Computed values

compound, space group, system, method, result, measured
Ga3Al2P3Sb2, "Imm2, No. 44", -3% biaxial strain in the (001) plane, r2SCAN+D3(BJ), "energy relative to the unstrained cell 16.92 meV/atom; mean in-plane stress, positive in tension -4.057 GPa", -
NdCuP2, "I-4m2, No. 119", -, r2SCAN meta-GGA, formation energy -0.96 eV/atom, -
La2CrNiO6, "R-3, No. 148", -, DFT (PBEsol), elastic constant C13 129.5 GPa; elastic constant C33 287.9 GPa; elastic constant C44 60.19 GPa; largest spin moment on one atom 1.845 μB; Poisson's ratio (Hill average) 0.356; longitudinal speed of sound in a polycrystal 6.102 km/s, -
In4AsPBi2, "I-4, No. 82", -0.75% biaxial strain in the (001) plane, AM05, calculated band gap 0.00 eV, -
Zn2SnTe2Se2, P2, at 6 GPa, HISS, calculated smallest direct gap 0.816 eV, -
Al4N2AsSb, "Pmm2, No. 25", -, HSE06 hybrid DFT, formation energy -0.47 eV/atom, -
Co3Al2Ge2, "Immm, No. 71", -0.5% biaxial strain in the (100) plane, r2SCAN meta-GGA, lowest optical phonon at the zone centre (negative if imaginary) 116.7 cm⁻¹, -
calcium metaniobate (CaNb2O6), "C2/m, No. 12", "+1% biaxial strain in the (001) plane, other dimensions held", r2SCAN meta-GGA, lowest optical phonon at the zone centre (negative if imaginary) 136.9 cm⁻¹; mean electronic relative permittivity 3.935; long-wavelength refractive index (mean over directions) 1.984, "CaNb2O6 (fersmite, Pbcn): refractive index = 2.08 (at 589 nm, middle principal value, natural mineral, about 6 wt% rare-earth oxides and 2 wt% TiO2)"